First-principles data

LDA predicts that SrNiSi$_3$ (100) (I4mm) (8.3 Å thin film) (remark: doubtful) has an electronic DOS in a window of about ±0.2 eV centered on the Fermi energy of 0.428 states/eV per atom.
SOGGA gives a neutral Br monovacancy (6-fold site) in Rb$_2$GeClBr$_3$ (Immm) (simulation box of 35 atoms) a net spin magnetisation per cell of 0.999 Bohr magnetons and a largest on-site spin moment of 0.130 Bohr magnetons.
PBEsol gives neutral Cu at an interstitial site in MnSb$_4$Se$_7$ (C2/m) (simulation box of 36 atoms) (remark: not the ground state; doubtful: the moment doesn't fit the electron count, so bands are partly filled on this k-mesh) a net spin magnetisation per cell of 14.75 Bohr magnetons and a largest on-site spin moment of 4.219 Bohr magnetons.
PBEsol gives Ba$_2$Au$_6$Tl$_3$In$_3$ (Pm) a ΔH$_f$ of -0.41 eV/atom.
PBEsol predicts that Y$_5$Te (P4/mmm) has a compression modulus of 48 GPa.
EAM (force field) gives Co$_2$PtNi$_4$ (100) (Imm2) (3.8 Å thin film) a γ$_{surf}$ of 2.38 J/m2.
vdW-DF2 gives an Al dopant on an In site in ScIn$_2$Hf$_4$N$_7$ (C2/m) (1 of 4 replaced) an electronic DOS in a window of about ±0.4 eV centered on the Fermi energy of 0.173 states/eV per atom.
r²SCAN gives S substituting for Se (next to 2 Ca and 4 La) in CaLa3Se4 (Cmmm) (1 in 16) a lattice parameter a of 8.604 Å, a lattice parameter b of 12.10 Å, a length of lattice vector c of 4.264 Å, a mean distance between the dopant and its 6 nearest neighbours of 2.947 Å and a relative change in mean atomic volume of -0.612 %.